{"compound": "hexagonal LiSc2NbC2", "space_group": "P63/mmc", "method": "r2SCAN meta-GGA", "formation energy [eV per atom]": -0.53}